Calculated properties

α-cristobalite SiO₂(101) surface with 4.9 single silanol groups per nm², band of the skeletal bend at O bonded to C and Hf (mixed with the skeletal bend at Hf bonded to five O; rock of CH3 bonded to C; 2 modes per cell) at the reacting site after the step O-H* + Hf(OEt)4 → O-Hf(OEt)3* + EtOH, lateral cell size 1.6 nm² | r2SCAN+rVV10 (remark: such values missed their lab check in r2SCAN+rVV10; the product may have lower forms) | intensity-weighted band centre (harmonic) 437 cm⁻¹ | harmonic wavenumber with deuterium substituted for hydrogen 396 cm⁻¹